compound, space group, system, method, remark, result
dissociation of adsorbed Mo(NH)(OH) into adsorbed Mo(OH)N and H on Mo/N-terminated β-Mo₂N(001), -, -, harmonic transition-state theory on rev-vdW-DF2, this method missed its lab check on barriers, "log10 of the forward rate constant in s⁻¹ (200 °C) 1.6; log10 of the forward rate constant in s⁻¹ (300 °C) 3.6; log10 of the forward rate constant in s⁻¹ (400 °C) 5.1; log10 of the backward rate constant in s⁻¹ (300 °C, per site at unit coverages) 3.8"
second intermediate in the aqueous cleavage of the Si-N bond of Si(OH)F2-NHSiH3 (a cluster model of silicon nitride) by F⁻, -, "3 further explicit waters, etchant at 1 mol/L, associative path; at this point: adduct", B3LYP-D4/C-PCM, -, Si-N distance (bond to the leaving group) 1.977 Å
gaseous Ir(EtCp)2, -, name: bis(ethylcyclopentadienyl)iridium, binary-encounter-Bethe (BEB) theory on Hartree-Fock orbitals with an ωB97M-V threshold, not checked against measurements; Hartree-Fock's electronic state may differ from DFT's, "electron-impact ionization rate coefficient (Maxwellian electrons, kT = 2 eV) 3.4e-15 m³/s; electron-impact ionization rate coefficient (Maxwellian electrons, kT = 3 eV) 1.5e-14 m³/s; electron-impact ionization rate coefficient (Maxwellian electrons, kT = 5 eV) 6.7e-14 m³/s; electron-impact ionization rate coefficient (Maxwellian electrons, kT = 10 eV) 2.9e-13 m³/s"
zero-bias MIM junction of FE Hf₀.₅Zr₀.₅O₂(001) (Pca2_1) with Mo(110) on both sides, -, "8 cation planes thick, ordered alloy, bcc Mo strained to fit the film, abrupt single-domain model, polarization counted from cubic fluorite, with 1 O added for each outermost cation at its top interface, polarized away from the top interface", LDA on r2SCAN+rVV10 geometries, the same calculation in HSE06 missed its lab check, electron barrier (interface that the polarization points away from) 1.58 eV; electron barrier (interface that the polarization points toward) 1.10 eV; hole barrier (interface that the polarization points away from) 2.39 eV; hole barrier (interface that the polarization points toward) 2.87 eV
"HBr-treated Al₂O₃(0001) (alpha phase, bare before treatment, 0.7 molecules adsorbed per nm²)", -, 1.37 nm^2 surface supercell, HSE06//r2SCAN+rVV10, -, shift of the vacuum level from the unmodified surface (against the potential deep in the slab) 0.71 eV
SiO₂ (amorphous), -, "reaction Si-O + H2 → Si-H + H-O of one molecule with one Si-O bond, min. found across such bonds", rev-vdW-DF2 on r2SCAN+rVV10 geometries, the same calculation in r2SCAN+rVV10 missed its lab check on reaction energies; a learned potential made the glass, "reaction energy (from the free gas and the empty glass, negative if favourable) 0.31 eV"
gas-phase negative ion formation via e⁻ + Al(SiCl₃)Cl₂ → Al(SiCl₃)Cl + Cl⁻, -, -, CCSD(T)//ωB97X-D3(BJ), not checked against measurements, thermochemical threshold energy at 0 K 1.43 eV
"amorphous mixed oxide of indium, gallium and zinc in the atomic proportions 2:1:1", -, "O atom (bonded to 2 In and 2 Zn at 2.05 to 2.23 Å), melt-quench model no. 1, without defects", HSE06 on r2SCAN geometries, such values missed their lab check; a learned potential made the glass, quadrupole coupling C_Q of ¹⁷O -2.52 MHz
oxygen vacancy (V_O) close to the interface between amorphous HfO₂ and amorphous SiO₂, -, "0.8 Å into the amorphous SiO2 from interface 1, total charge +1, reaction: H in the O vacancy → the vacancy + H on a nearby anion", r2SCAN + transition-state theory with a kT/h prefactor, one path at one site in one model; not checked against measurements, log10 of the zero-point-corrected forward rate per second (at 125 °C) -0.5; log10 of the zero-point-corrected forward rate per second (at 400 °C) 5.2; log10 of the zero-point-corrected reverse rate per second (at 125 °C) -6.4; log10 of the zero-point-corrected reverse rate per second (at 400 °C) 1.7
reaction CH₃CH* + O* → CH₃C* + OH* on the Ni(111) surface, -, -, optB88-vdW//rev-vdW-DF2, the same calculation in rev-vdW-DF2 missed its lab check, activation barrier from the separately adsorbed reactants 1.13 eV
"amorphous mixed oxide of indium, gallium and zinc in the atomic proportions 1:3:2", -, "O atom (bonded to 2 Ga and 1 Zn; 2.94 Å from the defect) at an O vacancy holding one H (charge -1; as H on metal; the missing O was bonded to 2 Ga and 1 Zn; nearest metals Zn at 1.2 Å, Ga at 1.8 Å, Ga at 2.2 Å, Zn at 3.1 Å and Zn at 3.6 Å)", HSE06 on r2SCAN geometries, "such values missed their lab check; a learned potential made the glass; metals trap two of the electrons, and in HSE06 such forms are almost never as stable as charge +1; includes a lasting rearrangement of the glass", quadrupole coupling C_Q of ¹⁷O 4.46 MHz
bixbyite In2O3, Ia-3, "Cu on In's site, charge -1, spin 1/2, on the In site with 6 O at a mean 2.19 Å, about C2 symmetry, nucleus: O with 3 In at 2.13 to 2.18 Å and 1 Cu at 2.17 Å, 2.17 Å from the atom with the most spin, mean of 2 alike", r2SCAN on HSE06 geometries, in a test radical the isotropic part was over 25% off the all-electron value, isotropic ¹⁷O hyperfine coupling a -29.6 MHz; axial ¹⁷O hyperfine coupling b (A∥ = a + 2b) -11.2 MHz
"gas-phase electron–YCl₂Br collision process yielding the YClBr⁺ fragment ion, a neutral Cl atom and 2 free electrons", -, -, PBE0-D3(BJ)//ωB97X-D3(BJ), not checked against measurements, thermochemical threshold energy at 0 K 11.79 eV
[InF₃(OH)(H₂O)₂]⁻ in aqueous solution, -, "six-coordinate octahedral, total spin 0", B3LYP-D4/C-PCM with no outer waters, -, O-H bond length of the most positive H 0.972 Å; zero-point energy 169.2 kJ/mol; coordination number of In 6
Sn(H₂O)₅²⁺ + F⁻ = SnF(H₂O)₃⁺ + 2 H₂O (aqueous), -, -, r2SCAN-D4/SMD//B3LYP-D4 with 12 explicit outer waters, the same calculation in ωB97M-V/SMD missed its lab check; the method's mean absolute error on like measurements is 1.9 log units, log10 of the binding constant at 25 °C 3.9
NiAl, "Pm3̄m, No. 221", "free-standing (111) nanofilm (thickness 0.74 nm), ordered array of 7.1 oxygen adatoms per nm² on the upper face of 9 atomic layers ending in aluminum on both sides", DFT (r2SCAN), this method missed its lab check on elements' work functions, work function (mean of the top and bottom faces) 3.91 eV
gas-phase reaction Cu(NH2) → Cu + NH2, -, -, r2SCAN-D4//PBE0-D3(BJ), not checked against measurements, bond dissociation enthalpy at 298 K 258.8 kJ/mol
silicon (001) with a three-layer germanium overlayer and a clean (2×1) surface, -, "reaction Si2H6(g) → Si2H5* + H* (dissociative adsorption) at the two atoms of one dimer (bare Ge and bare Ge), periodic surface cell, 2.36 nm²", r2SCAN+rVV10, -, Si-Ge distance at the transition state (a bond that the reaction forms) 2.83 Å; H-Ge distance at the transition state (a bond that the reaction forms) 1.60 Å; Si-H distance at the transition state (a bond that the reaction breaks) 1.96 Å; lower bound on the transition state's imaginary frequency 172 cm-1
InGaZnO4, P2/m, "Si on Ga's site next to a vacancy of Zn, Ga and Zn ordered in rows, charge 0, spin 1/2, about C1 symmetry, nucleus: Si with 4 O at 1.62 to 1.68 Å, part of the defect, 5.26 Å from the atom with the most spin", DD-PBE0 on HSE06 geometries, this charge is never the stable one; the isotropic part lacks core polarization, isotropic ²⁹Si hyperfine coupling a 0.02 MHz; axial ²⁹Si hyperfine coupling b (A∥ = a + 2b) -0.11 MHz
amorphous Ga-Zn oxide (Ga:Zn = 2:1), -, H on metal at interstitial H (charge -1), DFT (r2SCAN), "such values missed their lab check, which had only other elements; a learned potential made the glass; most sites include a lasting rearrangement of the glass; most sites probably have a lower form", size of the quadrupole coupling C_Q of ²H (mean over 6 sites) 0.067 MHz; size of the quadrupole coupling C_Q of ²H (lowest of 6 sites) 0.047 MHz; size of the quadrupole coupling C_Q of ²H (highest of 6 sites) 0.087 MHz; scatter (1σ) of the size of the quadrupole coupling C_Q of ²H (over 6 sites) 0.016 MHz
"the aqueous conversion of [PbF2(H2O)] (distorted trigonal pyramidal, singlet) to [PbF2] (bent, singlet)", -, balanced by liquid water, PBE0-D3(BJ)/SMD//B3LYP-D4 with no outer waters, not checked against measurements, standard Gibbs energy change at 25 °C 6.6 kJ/mol
isolated neutral He–Na atom pair, -, "collision treated classically, repulsive wall only, lowest state found, as a function of relative translational energy", scalar-relativistic ωB97M-V, not checked against measurements, momentum-transfer cross section (at 100 eV) 0.972 Å²; momentum-transfer cross section (at 300 eV) 0.355 Å²; momentum-transfer cross section (at 1000 eV) 0.111 Å²; momentum-transfer cross section (at 3000 eV) 0.0312 Å²
"HCl/Si(100) at a coverage of 1.7 HCl per nm², starting from the clean p(2×2) buckled-dimer surface", -, "removal of one surface atom as SiCl(g), 1.18 nm^2 surface supercell", RPBE//r2SCAN+rVV10, not checked against measurements; an upper bound, "removal energy (at the easiest site found, with any ligands taken from the surface) 5.11 eV"
monoclinic HfO2, P21/c, "interstitial Mo, charge +1, spin 1/2, about C1 symmetry, nucleus: Mo with 6 O at 2.10 to 2.23 Å and 3 Hf at 2.58 to 2.70 Å, part of the defect and with the most spin", DD-PBE0 on HSE06 geometries, -, net spin on the atom (in its Voronoi cell) 0.777 electrons
RhF₆* + AlCl₂* → RhF₅* + AlCl₂F* on RhAl(110) (Al/Rh termination), -, -, RPBE//rev-vdW-DF2, this method puts whole depositions too far uphill, reaction energy (each species adsorbed separately) -3.75 eV
pristine Co(0001), -, "ordered monolayer of the alkyne C10H18 (R-C≡CH → RCC* + ½ H2, R = octyl), coverage 4.76 molecules nm⁻², 1 per surface cell", rev-vdW-DF2, this kind of calculation missed its lab check; such tilts were far too large, tilt of the tails from the surface normal 37 degrees
amorphous indium gallium oxide (In:Ga = 2:1 in atomic ratio) with interstitial hydrogen, -, "180-atom supercell, sample 5", DD-PBE0 + transition-state theory with r2SCAN prefactors, "a learned potential made the glass; the activation energy is too high, to judge by measurements", "log10 of the defect's diffusivity in cm²/s (charge +1, at 100 °C) -17.6; log10 of the defect's diffusivity in cm²/s (charge +1, at 200 °C) -14.2; log10 of the defect's diffusivity in cm²/s (charge +1, at 300 °C) -12.1; log10 of the defect's diffusivity in cm²/s (charge +1, at 400 °C) -10.5"
wurtzite-type GaN with yttrium substituted on 8.33% of the cation sites, -, "(0001) film, 0% epitaxial strain, one Ga₄₄Y₄N₄₈ SQS supercell, single-domain state", r2SCAN+rVV10, -, clamped-ion piezoelectric constant e33 -0.87 C/m²; internal-strain part of the piezoelectric constant e33 1.99 C/m²; clamped-ion elastic constant C33 424 GPa
bare Ru(0001), -, "reaction Ru(tmm)(CO)3 → Ru(tmm)(CO)2* + CO* (Ru(tmm)(CO)3 = tricarbonyl(trimethylenemethane)ruthenium) at a full inhibitor layer of 3-hexyne (bound by hexyne → C6H9* + ½ H2; 3.2 per nm²), less one molecule per cell,, 1.57 nm² cell, gas at 10 Pa", transition-state theory on optB88-vdW//r2SCAN+rVV10, "not checked against measurements; from a constrained structure, not a true saddle; the inhibitors move aside, over an unknown barrier; the top may be a constrained point on the way into the layer; with estimated vibrations", "log10 of the net rate per site in s⁻¹, ignoring competing reactions (150 °C) -11.9; log10 of the net rate per site in s⁻¹, ignoring competing reactions (250 °C) -9.8; log10 of the net rate per site in s⁻¹, ignoring competing reactions (350 °C) -8.3"
Cu substituting for Mo at the coincidence interface of tetragonal MoSi2(110) with Ti-terminated TiN(111), -, "one solute atom per 0.71 nm², matched at 4:9 surface cells, rotated by 0.1°, TiN strained by 0.9% and 0.6%", RPBE, "the same calculation in r2SCAN missed its lab check; an idealized interface, with no sites tried inside the TiN; the conductor would break within itself first", Rice-Wang change in the work of separation per solute atom (negative if embrittling) (solute on the TiN fracture surface) 0.41 eV
elementary step SiH₂Cl₂* + * → SiH₂Cl* + Cl* on Mo(321), -, -, harmonic transition-state theory on optB88-vdW//rev-vdW-DF2, the same calculation in rev-vdW-DF2 missed its lab check on barriers; it probably has a faster way to split; the saddle is mainly another motion than the bond's breaking; further bonds break past the saddle, "log10 of the forward rate constant in s⁻¹ (200 °C) 12.2; log10 of the forward rate constant in s⁻¹ (300 °C) 12.3; log10 of the forward rate constant in s⁻¹ (400 °C) 12.4; log10 of the backward rate constant in s⁻¹ (300 °C, per site at unit coverages) -16.1; log10 of the reaction probability per collision from the gas (300 °C) 0.0"
"1T-PtS₂ monolayer, free-standing, with adjacent upper-face and lower-face S vacancies at minimum separation and one Ru atom", -, transition-state structure for through-plane migration across the sheet, r2SCAN+rVV10, -, deformation energy of the sheet 1.74 eV